DFT results

## AgCu (space group C2/m, monoclinic), (001) surface, film thickness 12.9 Å
DFT (PBEsol) results
surface energy σ: 1.29 J m-2

## MnAs (space group Pnma), (100) surface, 8.1 Å film
DFT (PBEsol) results
surface energy σ: 2.03 J m-2

## Rb5H4Cl (space group I4/mmm), (001) surface, 9.3 Å film
PBE+D3(BJ) results
remark: doubtful: it includes the strain energy of another functional's geometry
surface energy σ: 0.16 J m-2

## CdHgSTe (space group R3m, rhombohedral), (11-20) surface, film thickness 6.5 Å
DFT (r2SCAN) results
surface energy σ: 0.22 J m-2

## K4BePAs (space group R3m, rhombohedral), (11-20) surface, film thickness 11.3 Å
RPBE+D3 results
remark: doubtful: it includes the strain energy of another functional's geometry
surface energy σ: 0.41 J m-2

## NiAuSn8 (space group C222, orthorhombic), (010) surface, film thickness 11.6 Å
SevenNet-0 (machine-learned potential) results
surface energy σ: 0.15 J m-2

## LaCo2Ge (space group R-3m, rhombohedral), (11-20) surface, film thickness 8.1 Å
SevenNet-0 (machine-learned potential) results
surface energy σ: 1.20 J m-2

## fct FePt, (110) surface, film thickness 7.6 Å
MEAM (force field) results
surface energy σ: 2.76 J m-2

## Sc3InN4 (space group R-3m, rhombohedral), (11-20) surface, film thickness 6.4 Å
DFT (r2SCAN) results
remark: doubtful: it includes the strain energy of another functional's geometry
surface energy σ: 2.45 J m-2

## Hf2Ni3Si4 (space group Cmce, orthorhombic), (110) surface, film thickness 4.8 Å
PET-OMat-S (machine-learned potential) results
surface energy σ: 1.81 J m-2

## Si2CGe (space group P3m1, trigonal), (11-20) surface, film thickness 5.1 Å
DFT (LDA) results
remark: doubtful: it includes the strain energy of another functional's geometry
surface energy σ: 0.84 J m-2

## NiAs-type NiBi (space group P6_3/mmc, hexagonal), (11-20) surface, film thickness 10.3 Å
DFT (PBEsol) results
surface energy σ: 0.94 J m-2